First-principles data

Task: estimate the DFT-PBEsol result for intermetallic Cr4FeIr4 in #44 (remark: doubtful: the average over energy may be far from the value at the Fermi level itself, and can even change the other way).
Answer: density of states within about 0.2 eV of the Fermi energy 1.191 states/eV per atom

Task: estimate the DFT-r2SCAN result for PbCdSn4S6 in P2/m (at 6 GPa).
Answer: lattice parameter along the a axis 6.957 Å, b-axis lattice constant 3.989 Å, lattice parameter c 9.642 Å, density ρ 6.123 g/cm³, avg. NN distance rNN 2.771 Å and smallest first-neighbour distance of sulfur 2.726 Å